Formula	Symmetry	Theory	Elastic stiffness constant C15 [GPa]
Cu3O8P2	R3, no. 146	r²SCAN	2.3